First-principles data

## La₆Sb₃Se₂S (space group C2/m, monoclinic), +3% uniaxial strain along [010]
CHGNet 0.3.0 (machine-learned potential) results
softest optical mode frequency at q = 0 (negative if unstable): -53.42 1/cm

## CaRu₂Al₃ intermetallic (space group P4/mmm, tetragonal)
HSE06 hybrid DFT results
softest optical mode frequency at q = 0 (negative if unstable): 99.53 1/cm

## CoNiTe₂O₂ (space group P4mm, tetragonal), +2.4% biaxial strain in the (001) plane, other dimensions held
DFT (PBEsol) results
softest optical mode frequency at q = 0 (negative if unstable): 44.04 1/cm

## lead mercury telluride (PbHg₃Te₄) (space group P4̄3m, cubic)
SG4 results
softest optical mode frequency at q = 0 (negative if unstable): 11.05 1/cm

## Co₃Ag₂Cu intermetallic (space group C2/m, monoclinic), on the lattice of Co3Ag2Al
DFT (PBEsol) results
softest optical mode frequency at q = 0 (negative if unstable): 86.06 1/cm

## PdSeO4 (space group C2/c), +1.2% uniaxial strain along [100]
DFT (PBEsol) results
softest optical mode frequency at q = 0 (negative if unstable): 94.62 1/cm
average high-frequency dielectric constant: 4.711
static refractive index n(0) averaged over directions: 2.170

## TiIrAl intermetallic (space group P6̄2m, hexagonal)
DFT (PBEsol) results
softest optical mode frequency at q = 0 (negative if unstable): 84.48 1/cm

## BaSrCa₂O₂Te₂ (space group P3m1, trigonal)
r2SCAN meta-GGA results
softest optical mode frequency at q = 0 (negative if unstable): 47.78 1/cm

## MgLaSn intermetallic (space group P6₃/mmc, hexagonal)
DFT (PBEsol) results
softest optical mode frequency at q = 0 (negative if unstable): 56.55 1/cm

## ZrW₂Mo₅ intermetallic (space group I4/mmm, tetragonal)
HSE06 hybrid DFT results
softest optical mode frequency at q = 0 (negative if unstable): 121.8 1/cm

## α-PbO2-type germania (space group Pbcn, orthorhombic), +3.6% shear strain between [001] and [010]
r2SCAN meta-GGA results
softest optical mode frequency at q = 0 (negative if unstable): 189.5 1/cm

## Cd₂Zn₃S₃Se₂ (space group Imm2, orthorhombic), +1% biaxial strain in the (010) plane
DFT (PBEsol) results
softest optical mode frequency at q = 0 (negative if unstable): 43.17 1/cm

## GeBiTe₃ (space group R3̄, rhombohedral), on the lattice of GeSbTe3
rVV10 results
softest optical mode frequency at q = 0 (negative if unstable): 27.79 1/cm

## Hf2Ta3Pt (space group R-3m), on the lattice of Hf2V3Pt
PET-OMat-S (machine-learned potential) results
softest optical mode frequency at q = 0 (negative if unstable): 85.80 1/cm

## tungsten gallium phosphide (W₂GaP) (space group P4mm, tetragonal), on the lattice of W2SiP
PET-OMAD-S (machine-learned potential) results
softest optical mode frequency at q = 0 (negative if unstable): 146.7 1/cm

## tantalum tin selenide (TaSnSe₂) (space group P6̄m2, hexagonal), -2.25% uniaxial strain along [1-100]
rev-vdW-DF2 results
softest optical mode frequency at q = 0 (negative if unstable): 27.53 1/cm

## tetragonal WO3 (space group P4/ncc)
HSE06 hybrid DFT results
softest optical mode frequency at q = 0 (negative if unstable): -160.9 1/cm

## Ge3Sn5 (space group R3m)
DFT (PBEsol) results
softest optical mode frequency at q = 0 (negative if unstable): 29.41 1/cm

## CdGa₄Sb₄Te (space group R3m, rhombohedral), on the lattice of CdGa4Bi4Te
r2SCAN meta-GGA results
softest optical mode frequency at q = 0 (negative if unstable): 30.14 1/cm

## Cs₂CaCl₂I₂ (space group I4/mmm, tetragonal), +3% uniaxial strain along [100]
DFT (PBEsol) results
softest optical mode frequency at q = 0 (negative if unstable): 28.24 1/cm
average high-frequency dielectric constant: 3.085
static refractive index n(0) averaged over directions: 1.756

## Sr₃Ga₃Ge₂SbO₁₄ (space group P321, trigonal), -1.5% biaxial strain in the (0001) plane
DFT (PBEsol) results
softest optical mode frequency at q = 0 (negative if unstable): 39.05 1/cm
average high-frequency dielectric constant: 3.561
static refractive index n(0) averaged over directions: 1.887
signed birefringence (nε − nω): 0.046

## Sr₄GeSI₂ (space group P2/m, monoclinic)
optB88-vdW results
softest optical mode frequency at q = 0 (negative if unstable): 50.43 1/cm

## bismuth oxide fluoride (space group P6₃mc, hexagonal)
r2SCAN+D3(BJ)-ATM results
softest optical mode frequency at q = 0 (negative if unstable): 54.46 1/cm
average high-frequency dielectric constant: 5.428
static refractive index n(0) averaged over directions: 2.330
signed birefringence (nε − nω): 0.061
measured: BiOF (zavaritskite, P4/nmm): refractive index = 2.213 (at 589 nm)

## lanthanum rhodium germanide (LaRhGe₃) (space group I4mm, tetragonal)
PET-OMAD-S (machine-learned potential) results
softest optical mode frequency at q = 0 (negative if unstable): 87.39 1/cm

## A15 V₃Ir, +3% uniaxial strain along [001], other dimensions held
SevenNet-0 (machine-learned potential) results
softest optical mode frequency at q = 0 (negative if unstable): 92.16 1/cm

## beryllium manganese oxide (BeMn₂O₃) (space group Imm2, orthorhombic)
DFT (PBEsol) results
remark: not the ground state
softest optical mode frequency at q = 0 (negative if unstable): 105.8 1/cm

## indium gallium antimonide (In₃Ga₄Sb₇) (space group R3m, rhombohedral)
PET-OMat-S+D3(BJ) (machine-learned potential) results
softest optical mode frequency at q = 0 (negative if unstable): 19.73 1/cm
directionally averaged lattice thermal conductivity κL at room temperature: 6.469 W/m·K
lattice thermal conductivity κ⊥ (normal to c) at room temperature: 6.640 W/m·K
κph ∥ c at room temperature: 6.127 W/m·K
direction-averaged lattice contribution to the thermal conductivity at room temperature with every element isotopically pure: 6.517 W/m·K

## TiRh₂ intermetallic (space group Cmmm, orthorhombic), -0.5% biaxial strain in the (001) plane
DFT (PBEsol) results
softest optical mode frequency at q = 0 (negative if unstable): 104.4 1/cm

## VTiCN (space group R3m, rhombohedral), at 2.5 GPa
r2SCAN meta-GGA results
softest optical mode frequency at q = 0 (negative if unstable): 191.1 1/cm

## MgScSn₂ intermetallic (space group P4/mmm, tetragonal)
HISS results
softest optical mode frequency at q = 0 (negative if unstable): 100.2 1/cm

## sodium yttrium oxide (space group P6₃/mmc, hexagonal), +1% uniaxial strain along [11-20]
DFT (PBEsol) results
softest optical mode frequency at q = 0 (negative if unstable): 34.13 1/cm
average high-frequency dielectric constant: 3.627
static refractive index n(0) averaged over directions: 1.905

## ordered Hf₀.₅Ti₀.₅Se₂ (space group P2/m, monoclinic), -2% biaxial strain in the (100) plane
rVV10 results
softest optical mode frequency at q = 0 (negative if unstable): -79.43 1/cm